the rock-salt TlBr (001) surface (slab thickness = 16.9 Å) was studied in DFT (PBE), where its valence band maximum below the vacuum level equals 5.42 eV.
Within DFT (PBE), the Sn2PbS3 (10-10) surface in P-3m1, no. 164 (slab thickness = 7.2 Å) is found to have a valence band maximum below the vacuum level of 4.92 eV.